DFT results

formula & space group & theory & remark & E − E(C2) [meV atom⁻¹] \\
\hline
stishovite (silicon(IV) oxide) & - & BKS (force field) & - & -271.2 \\
TeSe & No. 186 & revTPSS & doubtful: it includes the strain energy of another functional's geometry & 344.9 \\
3C-carborundum & No. 216 & PET-OMat-S (machine-learned potential) & - & -714.1 \\
ordered Mg$_{0.5}$Zn$_{0.5}$O & No. 156 & rigid-ion Morse (force field) & - & -21.01 \\